Calculated properties

HSE06 gives Ge5SSe3Te [R3m] (R3m order with 7% unlike pairs) (remark: doubtful: it includes the strain energy of another functional's geometry) a ΔE relative to the R3m ordered structure (29% unlike pairs) of 0.397 meV atom⁻¹. HSE06 gives SnCdPb$_{3}$Te$_{5}$ [R3m] (R3m ordering, 21% unlike pairs) (remark: doubtful: it includes the strain energy of another functional's geometry) a ΔE relative to the R3m ordered structure (29% unlike pairs) of -2.254 meV atom⁻¹. PBEsol predicts that Al$_{5}$P$_{2}$AsSb$_{2}$ [R3m] (R3m ordering, 14% unlike pairs) has a ΔE relative to the R3m ordered structure (29% unlike pairs) of -0.431 meV atom⁻¹. HSE06 gives MgPb3SnTe5 [R3m] (R3m order with 7% unlike pairs) (remark: doubtful: it includes the strain energy of another functional's geometry) a ΔE relative to the R3m ordered structure (29% unlike pairs) of 5.470 meV atom⁻¹. SevenNet-l3i5 (machine-learned potential) predicts that In$_{7}$P$_{4}$As$_{3}$ [R3m] (R3m ordering, 14% unlike pairs) has a ΔE relative to the R3m ordered structure (29% unlike pairs) of 3.913 meV atom⁻¹. PET-OMat-S (machine-learned potential) gives Sn$_{3}$Si$_{4}$Ge$_{7}$ [R3m] (R3m ordering, 43% unlike pairs) a ΔE relative to the R3m ordered structure (29% unlike pairs) of 0.522 meV atom⁻¹.